Q: What does HSE06 on r²SCAN+rVV10 geometries give for an unsupported (100) nanosheet comprising 6 cationic layers of orthorhombic Pca21-ZrO2 (P ∥ c, 2 × (O → 2 F) per face, 26 Å² cell) (remark: not checked against measurements; the k-mesh can miss a band edge)?
A: The ionization energy averaged over both surfaces is 10.35 eV, the electron affinity χ (two-surface average) is 4.68 eV and the theoretical bandgap (counting any surface states) is 5.67 eV.

Q: What does r²SCAN+rVV10 give for an unsupported (111) nanosheet of 5 cation layers taken from the cubic P-43m polymorph of HfO2 (in-plane lattice relaxed, with areas as cut, bare, held to its symmetry) (remark: not checked against measurements; keeps its phase only while its symmetry is held; the k-mesh can miss a band edge)?
A: The IE (higher-E_vac face) is 7.54 eV, the depth of the valence band maximum below the lower of the two surface vacuum levels is 6.95 eV, the EEA on the high-vacuum-level side of the film is 2.97 eV, the depth of the conduction band minimum below the lower of the two surface vacuum levels is 2.38 eV and the theoretical bandgap (counting any surface states) is 4.56 eV.

Task: estimate the one-shot HSE06 on r²SCAN+rVV10 orbitals and geometries result for a T-phase (P42/nmc) Hf0.5Zr0.5O2 (110) film with 6 layers of metal ions and vacuum on both sides (Miller indices referred to a 3.6 × 3.6 × 5.2 Å cell, alternating Hf and Zr planes, 1 O adsorbed as peroxide per 26 Å² cell on each surface) (remark: this method missed its lab check; it may have no barrier to the lower form; only metastable; the k-mesh can miss a band edge).
Answer: ionisation potential from the bulk valence band maximum at the higher-vacuum-level face 8.71 eV and ionization energy (IE) from the bulk VBM to the lower of the two faces' vacuum levels 8.63 eV